Simulation summary

CuB₀.₈₇₅In₀.₁₂₅Se₂ (space group I4̄2d), randomly mixed alloy by HSE -> theoretical gap bowing 0.40 eV
magnesium germanium phosphide (001) covered by InGaP₂ (001) [zincblende (100)] by r²SCAN+rVV10 with HSE06 band edges (remark: not checked against measurements) -> conduction offset (film less substrate) 0.02 eV
BiU₂O₂ (space group I4/mmm) by r²SCAN -> magnetisation 0.57 T, spin polarisation at Fermi level 100 %
AgCuF6 (space group P312) by r²SCAN -> rms displacement along one axis at 298 K (Ag) 0.073 Å, rms displacement along one axis at 298 K (Cu) 0.074 Å, rms displacement along one axis at 298 K (F) 0.105 Å
thiospinel FeRh₂S₄ by HSE -> theoretical band gap 1.5 eV
CdZnO2 (space group Pna21), interstitial Cd, in the growth that favours it most by r²SCAN with HSE06 band edges (remark: further charges may be stable) -> formation energy with Fermi level at valence band top (charge +2) -1.55 eV, formation energy with Fermi level at valence band top (charge +1) -0.01 eV, formation energy with Fermi level at valence band top (charge 0) 1.57 eV
Au2Se (space group Pn-3m) by r²SCAN+rVV10 -> field gradient Vzz (Au) -47.5 ×10²¹ V/m², field gradient's asymmetry (Au) 0.00, quadrupole coupling size (Au) 628 MHz, highest NQR line (Au) 314 MHz
Sr3In4Pb (space group Cmcm), electrons by HSE06 + spin-orbit coupling -> Seebeck coefficient at 600 K (doping 1e+18 per cm³) 2 μV/K, Seebeck coefficient at 600 K (doping 1e+19 per cm³) 2 μV/K, Seebeck coefficient at 600 K (doping 1e+20 per cm³) 0 μV/K